Computed values

1. MgHfZr4N6 (C2/m), (20-1) face, slab: large: RPBE energy of hydrogen adsorption with the revised Perdew–Burke–Ernzerhof (RPBE) functional -0.20 eV, RPBE adsorption energy of OH -1.51 eV, RPBE adsorption energy difference ΔE_H − ΔE_OH 1.31 eV
2. Tm2InSi2 (P4/mbm): r2SCAN ρ 8.16 g/cm3, E_hull (compound itself excluded from the hull) 16 meV per atom, DOS at the Fermi level 0.29 per eV per atom